Computed values

crystal, symmetry, system, functional, specific surface energy [J m⁻²]
LiBaO, P4/nmm, (110) surface, r²SCAN, 0.4
CsGa6Sb7 (103) surface, P2_1, -, r2SCAN+rVV10, 0.7
Ti4CAs3 (10-11) surface, P6_3/mmc, -, r²SCAN, 1.3
AgInS2, P-4m2, (001) surface, r2SCAN+rVV10, 0.4